At the r2SCAN+rVV10 level, a neutral In atom on Si's site in biaxially strained H-passivated Si(001)-2×1 (ε = −1.5%) (2.29 nm² surface cell) shows a Hirshfeld charge of the In atom (in the sixth atomic layer) of 0.09 e, a Hirshfeld charge of the In atom (in the ninth atomic layer) of 0.09 e and a Hirshfeld charge of the In atom (in the top atomic layer, without that site's H) of 0.22 e.